Simulation summary

## Al₅Ag₃PtIr in P4mm
r2SCAN results
cell volume per atom: 15.5 Å³ per atom

## Sn₄AgRu₂ in R-3m
OFR2 results
cell volume per atom: 20.9 Å³ per atom

## Heusler Co₂MnGe, +1% biaxial strain in the (111) plane
SevenNet-0 (machine-learned potential) results
cell volume per atom: 11.9 Å³ per atom

## Al₂HgCu₂S₅ in Cm, Cm order with 53% unlike pairs
PBEsol results
cell volume per atom: 19.5 Å³ per atom